MgIn<sub>4</sub>N<sub>5</sub> (#82), (211) facet by r²SCAN+rVV10 => surface energy per unit area 1.32 J m⁻²
B<sub>3</sub>ON<sub>2</sub>F (#62) by r²SCAN+rVV10 => net magnetization 0.00 μB per atom
Nb<sub>2</sub>MoSe (#129), spin-orbit: if heavy by isotropic Eliashberg theory in r²SCAN => superconducting critical temperature T<sub>c</sub> (isotropic Migdal–Eliashberg, r2SCAN, with any spin–orbit coupling correction) 8.2 K
BaY2Te3 (P-3m1) by r²SCAN, for the best-conducting or the mean polarisation => lowest plasmon energy (best-conducting or mean polarization) 1.81 eV
ScNiC<sub>2</sub> (#38) by GGA-PBEsol => bulk modulus B 187 GPa
Ba<sub>16</sub>Ga<sub>8</sub>TaNb<sub>7</sub>O<sub>48</sub> (#156) by r²SCAN => ρ<sub>calc</sub> 6.72 g/cc, decomposition energy ΔE<sub>d</sub> (compound minus competing phases) 16 meV atom⁻¹, cohesive energy 5.99 eV/atom
Li<sub>2</sub>BiSbSe<sub>4</sub> (#11) by HSE => calculated band gap E<sub>g</sub> 1.65 eV
KIrO<sub>2</sub> (#166) by r²SCAN => E<sub>f</sub> -1.13 eV/atom
Mn<sub>2</sub>NiBe (#129), no spin by r²SCAN => cell volume per atom 9.8 Å3/atom
Ca6BiS2ClF10 (I4mm) by HSE06 with spin-orbit coupling => difference between the minimum direct gap and the fundamental gap (HSE06+SOC) 0.01 eV
Pd<sub>2</sub>GaVO<sub>4</sub> (#166) by r²SCAN => CIE 1976 a,b chroma 10, lightness in CIE L*a*b* colour space 62, CIELAB a* -6, b* value 8, minimum ħω_p over polarizations 0.71 eV, ω<sub>p</sub>,mid/ω<sub>p</sub>,max (principal values) 0.87
BaAg<sub>6</sub>Mg<sub>2</sub>Ge<sub>4</sub>O<sub>12</sub> (#12) by r²SCAN => net magnetization 0.00 μB per atom
Sr<sub>2</sub>HfTiO<sub>6</sub> (#87) by r²SCAN+rVV10 => ρ<sub>calc</sub> 6.52 g/cc, decomposition energy ΔE<sub>d</sub> (compound minus competing phases) 13 meV atom⁻¹, cohesive energy 6.87 eV/atom
RuAl<sub>6</sub>Ge<sub>2</sub> (#189), (21-30) facet by r²SCAN => surface energy per unit area 0.93 J m⁻²
Ca<sub>3</sub>MgAl<sub>6</sub>O<sub>12</sub> (#160) by r²SCAN => net magnetization 0.00 μB per atom
SrZrTe<sub>2</sub> (#194) by r²SCAN+rVV10 => ρ<sub>calc</sub> 6.11 g/cc, decomposition energy ΔE<sub>d</sub> (compound minus competing phases) 240 meV atom⁻¹, cohesive energy 4.55 eV/atom, DOS at the Fermi level 0.23 per eV per atom